Q: What does DFT-PBEsol give for CdS4Se2Zn5 [P3m1]?
A: The m_h* (harmonic average over directions) is 0.335 m_0, the G_H is 28.30 GPa, the E_VRH is 74.80 GPa, the c11 is 108.9 GPa and the c12 is 53.42 GPa.

Q: What does DFT-PBEsol give for NaBaBi intermetallic [P4/nmm] (remark: doubtful: the gap is so narrow that the bands may be inverted)?
A: The m_h* (harmonic average over directions) is 0.203 m_0.

Q: What does WC give for the cesium lanthanum selenide CsLaSe2 [P-3m1]?
A: The m_h* (harmonic average over directions) is 0.651 m_0.

Q: What does HLE17 give for As2B4PSb [R3m]?
A: The m_h* (harmonic average over directions) is 0.307 m_0.

Task: estimate the DFT-PBEsol result for the sodium bismuth oxide Na7BiO6 [R3] (remark: doubtful).
Answer: m_h* (harmonic average over directions) 7.916 m_0

Task: estimate the DFT-r2SCAN result for the francium barium fluoride FrBaF3 [R3c] (remark: doubtful).
Answer: m_h* (harmonic average over directions) 1.857 m_0

Q: What does r2SCAN+rVV10+SOC give for the rubidium potassium indium bromide Rb2KInBr4 [P2/m] (remark: doubtful)?
A: The m_h* (harmonic average over directions) is 1.849 m_0.

Task: estimate the HLE17 result for the cadmium tin sulfide CdSnS3 [R-3].
Answer: m_h* (harmonic average over directions) 0.993 m_0

Task: estimate the DFT-r2SCAN result for the lutetium niobium oxide Lu3NbO7 [Cmcm].
Answer: m_h* (harmonic average over directions) 3.191 m_0

Q: What does TASK give for the sodium lithium yttrium arsenide NaLi2YAs2 [P-3m1]?
A: The m_h* (harmonic average over directions) is 0.323 m_0.

Q: What does DFT-PBEsol give for lanthanum fluoride selenide [R-3m]?
A: The m_h* (harmonic average over directions) is 0.701 m_0, the G_H is 18.50 GPa, the E_VRH is 50.35 GPa, the c11 is 100.7 GPa and the c12 is 41.00 GPa.

Q: What does DFT-PBEsol give for InPSSe3 [P1]?
A: The m_h* (harmonic average over directions) is 0.651 m_0, the G_H is 11.53 GPa, the E_VRH is 29.14 GPa, the Hill-averaged Poisson ratio is 0.264 and the aggregate compressional wave velocity V_P is 2.873 km s⁻¹.

Task: estimate the DFT-r2SCAN result for As2CaSi [I-42d].
Answer: m_h* (harmonic average over directions) 0.317 m_0

Task: estimate the BEEF-vdW result for In2S5Si2Te [Cm].
Answer: m_h* (harmonic average over directions) 0.931 m_0 and energy of mixing ΔE_mix (reference states: InSiTe3 and InSiS3, both in space group P-31m) 11.92 meV/atom

Task: estimate the r2SCAN+D4 result for the magnesium zinc selenide Mg3Zn2Se5 [C2/m].
Answer: m_h* (harmonic average over directions) 0.439 m_0

Task: estimate the DFT (LDA) result for HgSe2Te4Zn5 [P3m1] (remark: doubtful: the gap is so narrow that the bands may be inverted).
Answer: m_h* (harmonic average over directions) 0.130 m_0

Task: estimate the HSE12 result for Br4Cl2NaRbTe [C2] (remark: doubtful).
Answer: m_h* (harmonic average over directions) 4.157 m_0

Q: What does mBEEF give for Cu2Se2SiTe2Zn [C2]?
A: The m_h* (harmonic average over directions) is 0.285 m_0.

Task: estimate the DFT-PBEsol result for Cs2HfNa2SSe3 [P1].
Answer: m_h* (harmonic average over directions) 2.225 m_0, G_H 4.36 GPa, E_VRH 11.35 GPa, Hill-averaged Poisson ratio 0.303 and aggregate compressional wave velocity V_P 2.014 km s⁻¹

Task: estimate the r2SCAN+D3(BJ) result for AuAlS2 [Pccm].
Answer: m_h* (harmonic average over directions) 0.313 m_0 and structural energy difference relative to the R-3m form 65.47 meV/atom

Task: estimate the TASK result for the lithium yttrium sulfide LiYS2 [P-3m1].
Answer: m_h* (harmonic average over directions) 0.625 m_0

Q: What does GLLB-SC give for SSe3Te2Y4 [C2]?
A: The m_h* (harmonic average over directions) is 0.410 m_0.

Task: estimate the r2SCAN+D3(BJ)-ATM result for Ba4Ge3O12Sn [P1].
Answer: m_h* (harmonic average over directions) 3.094 m_0

Q: What does HISS give for Pb4SSe4Zn [Imm2] (remark: doubtful)?
A: The m_h* (harmonic average over directions) is 0.207 m_0.